DFT results

At the PBEsol ΔSCF on r²SCAN+rVV10 geometries level, an O atom (in C6H15O3Si; bonded to C and Si, and to Hf of the surface; O-C 1.45 Å, O-Si 1.63 Å, O-surface Hf 2.68 Å) of reacted Si(OEt)4 (split into C6H15O3Si (on Hf and O) and C2H5O (on Hf)) on bare m-HfO₂(001) surface (at a coverage of 0.95/nm²) (remark: its lab check passed, but had no case like this; the surface is metastable, as it has a lower form; other products may be lower) shows a core-level O 1s binding energy (from the vacuum level of the adsorbate-free surface, calibrated to one measured line) of 538.81 eV and a core-level O 1s binding-energy shift (relative to the substrate's own line) of 2.63 eV.
At the r²SCAN+rVV10 level, a C atom (in a molecule with no bond to the surface; bonded to 3 C and Hf; one of 2 alike) of intact adsorbed Hf(MeCp)2Me(OMe) on amorphous SiO₂ with 4.1 Si-CH₃ groups/nm² (at a coverage of 0.69/nm²) (remark: one small patch, and a learned potential made the glass) shows a height above the adsorbate-free surface's top heavy atom of 1.8 Å.
According to PBEsol on HSE06 geometries, a pair made of a La-on-Al substitution and an O interstitial in α-aluminum oxide [#167] (charge +1, spin 1/2, about C1 symmetry, nucleus: La with 11 O at 2.12 to 3.04 Å, part of the defect, 2.56 Å from the atom with the most spin) has a net spin on the atom (in its Voronoi cell) of 0.000 electrons.